Calculated properties

thermal ALD of Ir on Ir(111) from Ir(EtCp)(chd), then H2O2, doses: 10 Pa for 2 s then 100 Pa for 10 s, with 5 s purges, chd: 1,3-cyclohexadiene by a mean-field microkinetic model on r²SCAN+rVV10//rev-vdW-DF2 (worse than guessing on published processes) (remark: this model missed its lab check; the model has no sink for the precursor's carbon, so any that stays limits growth; self-limited growth) → net Ir growth per cycle (300 °C) 0.39 atoms/nm², net Ir growth per cycle (400 °C) 1.6 atoms/nm²